According to r2SCAN+rVV10, a Fm-3m NiSi2(111)/Pbcn AlTaO4(010) junction (remark: this method failed a lab check: work of separation) has a work of separation of 0.95 J m⁻².
According to r2SCAN+rVV10, a Pm-3m TmMg(111)/P6/mmm FeSn(0001) junction has a work of separation of 3.48 J m⁻², a closest atomic contact across the interface of 2.94 angstrom and a contact potential difference Φ(TmMg) − Φ(FeSn) of -1.81 eV.